Calculated properties

Within r2SCAN+U+rVV10, tetragonal Rb2MnCl4 (space group No. 139) is found to have an rms vibrational amplitude of rubidium along a single axis at T = 0 K of 0.057 angstrom, an rms vibrational amplitude of manganese along a single axis at T = 0 K of 0.050 angstrom and an rms vibrational amplitude of chlorine along a single axis at T = 0 K of 0.066 angstrom.

Sr2MnHfSe5 (space group Cmc21) was studied in r2SCAN+rVV10, where its rms vibrational amplitude of strontium along a single axis at T = 0 K equals 0.047 angstrom, its rms vibrational amplitude of manganese along a single axis at T = 0 K equals 0.052 angstrom, its rms vibrational amplitude of hafnium along a single axis at T = 0 K equals 0.036 angstrom and its rms vibrational amplitude of selenium along a single axis at T = 0 K equals 0.044 angstrom.

monoclinic GaSe (space group No. 12) was studied in r2SCAN+rVV10, where its rms vibrational amplitude of gallium along a single axis at T = 0 K equals 0.045 angstrom and its rms vibrational amplitude of selenium along a single axis at T = 0 K equals 0.044 angstrom.

Within DFT-r2SCAN, HoCr6Ge6 (space group Amm2) is found to have an rms vibrational amplitude of holmium along a single axis at T = 0 K of 0.033 angstrom, an rms vibrational amplitude of chromium along a single axis at T = 0 K of 0.042 angstrom and an rms vibrational amplitude of germanium along a single axis at T = 0 K of 0.041 angstrom.

Within DFT-r2SCAN, dmitryivanovite (CaAl2O4) is found to have an rms vibrational amplitude of calcium along a single axis at T = 0 K of 0.051 angstrom, an rms vibrational amplitude of aluminum along a single axis at T = 0 K of 0.044 angstrom and an rms vibrational amplitude of oxygen along a single axis at T = 0 K of 0.058 angstrom.

Within r2SCAN+rVV10, tetragonal MgZnSnSe4 (space group No. 82) is found to have an rms vibrational amplitude of magnesium along a single axis at T = 0 K of 0.061 angstrom, an rms vibrational amplitude of zinc along a single axis at T = 0 K of 0.051 angstrom, an rms vibrational amplitude of tin along a single axis at T = 0 K of 0.039 angstrom and an rms vibrational amplitude of selenium along a single axis at T = 0 K of 0.046 angstrom.

Within r2SCAN+rVV10, orthorhombic BaEr2Se4 (space group No. 62) is found to have an rms vibrational amplitude of barium along a single axis at T = 0 K of 0.039 angstrom, an rms vibrational amplitude of erbium along a single axis at T = 0 K of 0.035 angstrom and an rms vibrational amplitude of selenium along a single axis at T = 0 K of 0.042 angstrom.

Within r2SCAN+U, double perovskite Y2CoMnO6 is found to have an rms vibrational amplitude of yttrium along a single axis at T = 0 K of 0.035 angstrom, an rms vibrational amplitude of cobalt along a single axis at T = 0 K of 0.038 angstrom, an rms vibrational amplitude of manganese along a single axis at T = 0 K of 0.034 angstrom and an rms vibrational amplitude of oxygen along a single axis at T = 0 K of 0.054 angstrom.